First-principles data

polar orthorhombic (Pca21) HfO<sub>2</sub> with Ce on 6.25% of the cation sites, Hf<sub>30</sub>Ce<sub>2</sub>O<sub>64</sub> SQS (one configuration), (001) film, in-plane strain +3% biaxial, single domain, long axis labelled 1, polarization axis labelled 3 with its sense taken from the fluorite parent by DFT-LDA (remark: not checked against measurements) => piezoelectric constant d33,f of a clamped film (along its normal) -7.32 pm/V
F substituting for O in amorphous HfO<sub>2</sub> sandwiched between Pt(111) electrodes, distance to the outermost electrode plane 9.0 Å, interface 1, in am-HfO<sub>2</sub>, coordination 4 Hf, sheet density 9.9×10¹³ cm⁻² by HSE (remark: one site in one model; includes a wider rearrangement of the stack; run without spin; not checked against measurements) => formation energy at the electrode's Fermi level (against F2 molecules and O2 molecules) -1.02 eV
Pt (Fm-3m), adsorbed atomic H on the (111) surface, unreconstructed, with the B step (close-packed, with a triangular microfacet), on the vicinal (332) surface with terraces 12.8 Å wide, one H per 8.3 Å of step, with H in the terrace's middle, in an hcp hollow, bonded to 3 Pt of the terrace by GGA-PBEsol => height above the unrelaxed terrace 0.98 Å, shortest H-Pt distance 1.84 Å
w-aluminium nitride, Al-site Fe, at the chemical-potential limit giving the lowest formation energy, Δμ(Fe) = 0 eV, Δμ(Al) = -2.23 eV (elemental references) by r2SCAN with HSE06 band edges (remark: not checked against measurements) => formation energy with Fermi level at valence band top (charge +2) 0.06 eV, formation energy with Fermi level at valence band top (charge +1) 0.39 eV, formation energy with Fermi level at valence band top (charge 0) 1.35 eV, formation energy with Fermi level at valence band top (charge -1) 5.08 eV, formation energy with Fermi level at valence band top (charge -2) 10.68 eV, formation energy with Fermi level in mid gap 1.35 eV
interstitial Na near the interface of SiO2 on Si3N4, 2.9 Å into the amorphous SiO2 from interface 2, bonded to 6 O at charge +1 by r²SCAN (remark: one site in one model; shallow levels aren't counted) => stable charge across the gap of amorphous Si3N4 1 e
one layer of pseudomorphic Ni on Cu(111) by r2SCAN+rVV10 (remark: the added element's arrangement is assumed) => work function 4.92 eV
an O vacancy with added H and F near the interface of amorphous Al2O3 on amorphous InGaZnO4, 0.4 Å into the amorphous Al2O3 from interface 2 by r²SCAN (remark: one site in one model; includes a wider rearrangement of the stack; not checked against measurements) => binding energy (positive if bound) relative to a free H atom and a free F atom (charge +1 before and after) 8.83 eV, binding energy (positive if bound) relative to a free H atom and a free F atom (charge 0 before and after) 8.93 eV
second transition state in the aqueous cleavage of the Si-N bond of Si(OH)2-NH in the ring Si(OH)2NH(SiH2NH) (a cluster model of silicon nitride) by HF with H3O⁺, 3 further explicit waters, etchant at 1 mol/L, its parts already together, associative path; at this point: Si-N breaks by ωB97M-V/SMD//B3LYP-D4 => Si-N Wiberg bond order (bond to the leaving group) 0.20, intrinsic atomic orbital charge on the central Si 1.90 e, intrinsic atomic orbital charge on the leaving N -1.00 e
non-crystalline In–Ga–Zn oxide with [In]:[Ga]:[Zn] = 3:1:1, O atom (bonded to 3 In and 1 Zn; 3.42 Å from the defect) at an O vacancy holding two H (charge 0; as two H on metals; the missing O was bonded to 2 In and 2 Zn; nearest metals Zn at 1.9 Å, In at 2.2 Å, Zn at 2.5 Å, In at 2.5 Å and Zn at 3.0 Å) by r²SCAN (remark: such values missed their lab check; a learned potential made the glass) => quadrupole coupling C_Q of ¹⁷O 1.69 MHz, field-gradient asymmetry η 0.46
gas-phase reaction In(OEt)3 → InH(OEt)2 + MeCHO by PBE0-D3(BJ) (remark: not checked against measurements) => activation enthalpy at 298 K (one step) 121.4 kJ/mol, activation entropy at 298 K and 1 bar (one step) -3 J/(mol K)
B<sub>2</sub>H<sub>6</sub> precursor or reactant on a dried a-SiO<sub>2</sub> film surface with strained, exposed Si and 1.4 free OH/nm², molecular adsorption, coverage 0.69 nm⁻² by r2SCAN+rVV10 (remark: one small patch, and a learned potential made the glass; the surface is metastable, as it has a lower form) => shortest nonbonded distance from adsorbate H to surface H 1.99 Å, largest change in B-H bond length on adsorption 0.010 Å
α-AlF3(01-12) at its fivefold site, ligand transfer F* + SiCl4 → Cl* + SiFCl3, which hands Cl to a top Al atom (originally bonded to 5 F), 1.92 nm² cell by RPBE//r2SCAN+rVV10 (remark: r2SCAN+rVV10 missed its lab check on barriers; the ligand ends on another atom; this method's largest rise lies between other states) => overall barrier (largest rise from any state to a later one, desorption included) 1.22 eV
gaseous TaEtCl⁻, triplet, anion of: chloro(ethyl)tantalum by ωB97X-D3(BJ) (remark: a ground state's spin is unsure) => zero-point energy 1.704 eV
bimolecular surface reaction of Zn(C<sub>2</sub>H<sub>5</sub>)<sub>2</sub>F and MoO<sub>2</sub>F adsorbates to MoO<sub>2</sub>(C<sub>2</sub>H<sub>5</sub>)F and Zn(C<sub>2</sub>H<sub>5</sub>)F adsorbates on the (110) face of molybdenum by r2SCAN+rVV10//rev-vdW-DF2 (remark: the same calculation in rev-vdW-DF2 missed its lab check; a bond is so stretched that an adsorbate may be little more than its pieces; the barrier may be far too high, as the path may not begin at the reactant's lowest pose; only an estimate, as no saddle converged) => activation barrier from the separately adsorbed reactants 1.34 eV
moly disilicide (MoSi<sub>2</sub>) (#139), crystal structure: C11b by RPBE => lattice constant a 3.230 Å, lattice constant c 7.899 Å [experiment: a = 3.203, c = 7.887 Å (MoSi2 type)]
2L α-In<sub>2</sub>Se<sub>3</sub> (AbBcA/BaCcB, tetrahedral sides outward), vertical pressure P<sub>z</sub> = 8 GPa, site labels in bottom-up order, uppercase anions by rev-vdW-DF2 with spin-orbit coupling (remark: not checked against measurements; rough, as the gap is nearly or fully closed; a layer's own planes slip at some shifts, so it may keep its form only by symmetry; the stacking is a saddle in r2SCAN+rVV10 once the layers' own planes may shear) => mean electrostatic potential at the upper layer's atoms minus the lower's 78.4 mV
SiF<sub>2</sub>CH<sub>3</sub>* decomposition to CH<sub>3</sub>* + SiF<sub>2</sub>* on an Si-terminated IrSi(011) slab with axes labelled so that b < a < c by RPBE//rev-vdW-DF2 => activation barrier from the adsorbed reactant 0.67 eV
Si dangling bond, Si_3 backbonds, near the SiO<sub>2</sub>/Si<sub>0.75</sub>Ge<sub>0.25</sub>(001) interface with Si<sub>0.75</sub>Ge<sub>0.25</sub> pseudomorphic to Si, 0.8 Å into the Si0.75Ge0.25 from interface 2, total charge 0, reaction: Si• + H2O → Si-OH + H by r2SCAN + harmonic transition-state theory (remark: one path at one site in one model; the bonds that change differ from those named; the released atom ends up bonded, not free; the reactants have a lower arrangement; only H's modes are counted; no tunnelling; not checked against measurements) => kinetic isotope effect on the forward rate, hydrogen over deuterium (at 125 °C) 6.1, kinetic isotope effect on the forward rate, hydrogen over deuterium (at 400 °C) 3.0
4H-carborundum, Al interstitial defect, polytype 4H, defect charge +3, defect conc. 1E20/cm3, excl. free-carrier scattering by r2SCAN + T-matrix and Boltzmann transport (remark: this method missed its lab check on dopants that give free carriers; the defect's scattering is probably a little low) => mean phonon-defect scattering rate (2 THz) 0.12 ns⁻¹, mean phonon-defect scattering rate (3 THz) 0.63 ns⁻¹, mean phonon-defect scattering rate (4 THz) 2.2 ns⁻¹, mean phonon-defect scattering rate (6 THz) 18 ns⁻¹, mean phonon-defect scattering rate (8 THz) 130 ns⁻¹, mean phonon-defect scattering rate (12 THz) 200 ns⁻¹
the aqueous cleavage of the Si-N bond of Si(NH2)3-NHSiH3 (a cluster model of silicon nitride) by H2PO4⁻, 3 further explicit waters, etchant at 1 mol/L, associative path by ωB97M-V/SMD//B3LYP-D4 (remark: this method missed its lab check; probably overstates the barrier, as another protonated group would leave first; ωB97M-V's Si-N barriers are far below those from measured etch rates) => gas-phase electronic part of the Gibbs energy barrier at 25 °C 39.0 kJ/mol, continuum solvation part of the Gibbs energy barrier at 25 °C 16.9 kJ/mol, zero-point part of the Gibbs energy barrier at 25 °C -8.7 kJ/mol, thermal enthalpy part of the Gibbs energy barrier at 25 °C 0.2 kJ/mol, entropic (-TΔS) part of the Gibbs energy barrier at 25 °C -2.2 kJ/mol
few-layer WSe<sub>2</sub> (7 layers, AbA BcB CaC AbA BcB CaC AbA stacking order), sites labeled bottom to top, uppercase for anions and lowercase for cations by rev-vdW-DF2 with spin-orbit coupling (remark: not checked against measurements) => valence band maximum relative to the vacuum above (at K) -5.085 eV, share of the valence band maximum on layer 1 from the bottom 0.00 %, share of the valence band maximum on layer 2 from the bottom 0.00 %, share of the valence band maximum on layer 3 from the bottom 0.00 %, share of the valence band maximum on layer 4 from the bottom 0.00 %, share of the valence band maximum on layer 5 from the bottom 0.00 %
rock salt magnesium monoxide, O-site Br, net charge +1 e by GGA-PBEsol => distance from Br to Mg (the 6 nearest Mg) 2.33 Å, stretching force constant between Br and Mg (the 6 nearest Mg) 8.3 eV/Å²
the gas-phase dissociative ionization e⁻ + PtO3 → PtO2 + O⁺ + 2 e⁻ by CCSD(T)//ωB97X-D3(BJ) (remark: not checked against measurements; some of this molecule's thresholds have a large triples correction) => thermochemical threshold energy at 0 K 15.53 eV
the gas-phase dissociation SiF2(NCO)⁻ → SiF(NCO) + F⁻ by ωB97M-V//ωB97X-D3(BJ) (remark: not checked against measurements) => dissociation energy at 0 K 3.82 eV
amorphous indium zinc oxide (In:Zn = 5:1 in atomic ratio) with interstitial hydrogen, mean over 16 sites with 2 In around the site, Fermi level at the conduction band minimum, against ½H2 by HSE (remark: a learned potential made the glass; not checked against measurements) => formation energy (charge -1, counting only the hydride at -1) 1.49 eV
gaseous RhCl2⁺, quintet, cation of: rhodium dichloride by ωB97M-V//ωB97X-D3(BJ) (remark: the singlet is spin-contaminated, so the true gap may differ much; a ground state's spin is unsure) => electronic energy of the singlet relative to the quintet 0.18 eV
LaRh<sub>2</sub>B<sub>2</sub>C (#139), r²SCAN geometry by LAK => product ρλ of resistivity and mean free path (constant mean free path, along a) 12.8 ×10⁻¹⁶ Ω m², product ρλ of resistivity and mean free path (constant mean free path, along c) 22.3 ×10⁻¹⁶ Ω m², product ρλ of resistivity and mean free path (constant mean free path, from the conductivity's mean over directions) 14.9 ×10⁻¹⁶ Ω m²
cluster of 4 In atoms on the bare GaN(10-10) surface, most favorable lying-down configuration by r2SCAN+rVV10 => shortest In-In distance within the cluster 2.86 Å, shortest distance to a surface N atom 2.26 Å, net Bader charge on the cluster 1.40 e, net Hirshfeld spin moment on the cluster 0.0 μB, adhesion energy against the free cluster frozen in this shape (positive if bound) 6.63 eV
S in place of one Rh atom in the top plane of the Rh(100) surface, S relaxes off the site by rev-vdW-DF2 => height of S above the clean surface's top atoms 1.27 Å, displacement of S from the lattice site 2.33 Å, distance from S to the nearest Rh 2.27 Å, Bader charge of S -0.27 e, largest displacement of a host atom 0.07 Å
wurtzite Al<sub>0.75</sub>Sc<sub>0.25</sub>N with 16.7% Ga on the cation sublattice, (0001) film biaxially strained by 0%, one Al<sub>28</sub>Sc<sub>12</sub>Ga<sub>8</sub>N<sub>48</sub> SQS, P reversal in 48 f.u., lowest path found, path unconstrained by DFT-LDA (remark: not checked against measurements) => switching barrier 81.3 meV per formula unit
breakdown of Ni(PF<sub>3</sub>)<sub>4</sub> already adsorbed on Ni/Si-terminated NiSi(111) into Ni(PF<sub>3</sub>)<sub>3</sub>* and PF<sub>3</sub>* by harmonic transition-state theory on rev-vdW-DF2 (remark: this method missed its lab check on barriers) => log10 of the forward rate constant in s⁻¹ (200 °C) 1.8, log10 of the forward rate constant in s⁻¹ (300 °C) 3.5, log10 of the forward rate constant in s⁻¹ (400 °C) 4.6, log10 of the backward rate constant in s⁻¹ (300 °C, per site at unit coverages) -6.4, log10 of the reaction probability per collision from the gas (300 °C) -9.9
NiAl(110) (clean surface), Cl atom (in Cl5Si2; bonded to Si; one of 5 alike) of reacted Si2Cl6 (split into Cl5Si2 (on Ni) and Cl (on Al and Ni)), θ = 1.08 nm⁻² by PBEsol ΔSCF on r2SCAN+rVV10 geometries (remark: not checked against measurements; other products may be lower) => core-level Cl 2p3/2 binding-energy shift (relative to Cl bonded to Si in gaseous Si2Cl6, after adding the adsorbate-free surface's work function) -1.89 eV